[DFT-HSE06] KCaAs (F-43m): magnetic moment = 0.00 μ_B/atom
[DFT-PBE] VO2 (P42/nmc): magnetic moment = 0.33 μ_B/atom
[DFT-r2SCAN] CoFeN2 (I-42d): magnetic moment = 0.00 μ_B/atom
[DFT-r2SCAN] BaCa3Se4 (Pm-3m): magnetic moment = 0.00 μ_B/atom
[DFT-r2SCAN] Na4S4Sn (P-421c): magnetic moment = 0.00 μ_B/atom
[DFT-r2SCAN] SrRuOsO6 (P312): magnetic moment = 0.00 μ_B/atom
[r2SCAN+D4] BiLuO2Te (Cmcm): magnetic moment = 0.00 μ_B/atom
[DFT-r2SCAN] CsKS4Tl2 (I422): magnetic moment = 0.00 μ_B/atom
[DFT-HSE06] CsLiO2Zn (I-4m2): magnetic moment = 0.00 μ_B/atom
[DFT-r2SCAN] Ce2Pt3Si5 (Ibam): magnetic moment = 0.00 μ_B/atom
[DFT-r2SCAN] Cs2LaNaP2 (P42/nmc): magnetic moment = 0.00 μ_B/atom
[DFT-r2SCAN] Ga3LiLu3Mg2 (Amm2): magnetic moment = 0.00 μ_B/atom
[r2SCAN+rVV10] AgCl6CuK2 (P21/c): magnetic moment = 0.00 μ_B/atom
[DFT-r2SCAN] Hf2PtCu (Fm-3m): magnetic moment = 0.00 μ_B/atom
[r2SCAN+U] FeMnO7P2 (Pc): magnetic moment = 0.00 μ_B/atom
[r2SCANh] AlAs2LiZn (Fdd2): magnetic moment = 0.00 μ_B/atom
[DFT-r2SCAN] wolframite-type NaO8ScW2: magnetic moment = 0.00 μ_B/atom
[DFT-HSE06] LaO4Ta (Pmma): magnetic moment = 0.00 μ_B/atom
[DFT-r2SCAN] Rh16Si7Sn6 (Fm-3m): magnetic moment = 0.00 μ_B/atom
[DFT-r2SCAN] BaOs2Ir4P2 (P4/mmm): magnetic moment = 0.00 μ_B/atom
[DFT-r2SCAN] LuO6Pb2Sb (R3): magnetic moment = 0.00 μ_B/atom
[r2SCAN+rVV10] NaO3RbTi (Cmcm): magnetic moment = 0.00 μ_B/atom
[DFT-PBE] B2 BiU: magnetic moment = 1.49 μ_B/atom
[r2SCAN+U] Ag2CuMnO4 (C2/m): magnetic moment = 0.25 μ_B/atom
[DFT-r2SCAN] Be3AsP (I212121): magnetic moment = 0.00 μ_B/atom
[DFT-r2SCAN] CoCuMn2Se4 (I-4): magnetic moment = 0.75 μ_B/atom
[r2SCAN+rVV10] (NH4)2(Br2)Br2 (I4/mmm): magnetic moment = 0.00 μ_B/atom
[r2SCAN+rVV10] BaSrTe4 (I422): magnetic moment = 0.00 μ_B/atom
[HSEsol] rock-salt AgBr (Fm-3m): magnetic moment = 0.00 μ_B/atom
[DFT-r2SCAN] MnSi2Th (Cmcm): magnetic moment = 0.00 μ_B/atom
[DFT-r2SCAN] Ac3As4Ba2 (R-3m): magnetic moment = 0.00 μ_B/atom
[DFT-r2SCAN] FeAlF6 (Fm-3m): magnetic moment = 0.00 μ_B/atom